Simulation summary

intermetallic SrPd3Be2 (space group P6/mmm) | r2SCAN | theoretical density: 7.51 g/cc | cohesive energy of the solid: 4.22 eV atom⁻¹ | electronic density of states at the Fermi level N(EF): 0.29 per eV per atom
Ni4P5S3 (space group R3), wavelength: 633, thickness: 200 | r2SCAN | b* (yellowness/blueness): -2 | C* value in CIELAB colour space: 2 | total solar absorptance of a smooth, flat surface: 51 % | visible light transmittance of a film 200 nm thick: 0.0 % | hyperbolic window width ΔE: 0.00 eV | reflectance contrast between polarisations at 633 nm: 2 points